Computed values

formula  system  theory  maximum attractive force on the departing SiH₂ [eV/Å]  Δz of SiH₂ at F_max [Å]  off-normal angle of the SiH₂ trajectory as it gets clear of the surface [deg]  in-plane translational energy of SiH₂ on leaving the surface [eV]  kinetic part of the SiH₂ rovibrational energy at escape [eV]  instantaneous kinetic energy of the substrate atoms as the SiH₂ breaks clear [eV]
Si0.5Ge0.5(100)-(2×1), with one H on each dimer atom, then modified (added HCl: 0.8 per nm²)  recoil ejection of SiH2 from the surface, kick along the outward normal to the group SiH2 as a whole, which has 2 Si-Si bonds to the surface and whose Si lies 1.84 Å below the highest atom, 1.22 nm² cell at 0 K, one trajectory after a recoil of 6.202 eV  r2SCAN molecular dynamics  3.61  1.06  14  0.01  0.06  0.66